DFT results

## 2H-WSe2, Pt at the W position, atoms exchanged with reservoirs of the pure elements
r2SCAN+rVV10 with HSE06 band edges results
remark: not checked against measurements
formation energy with Fermi level in mid gap: 3.60 eV
most stable charge with Fermi level in mid gap: 0.00 e